Q: What does PET-OMat-S (machine-learned potential) give for trigonal SbAl3N2P2 (space group P3m1, #156)?
A: The volume per atom is 16.0 Å³ per atom.

Task: estimate the r²SCAN result for K3Ag2AuAs2 (space group P21/m).
Answer: average electron effective mass 0.27 m_e

Task: estimate the r²SCAN result for Zr2PdSi2 (space group Immm) (+2% uniaxial strain along [010]).
Answer: maximum distance from Pd to its first-shell neighbors 2.452 Å and mean lateral strain ε_lat -0.537 %

Task: estimate the r²SCAN result for monoclinic Cu3POSe3 (space group Cm, #8).
Answer: heat of formation -0.43 eV/atom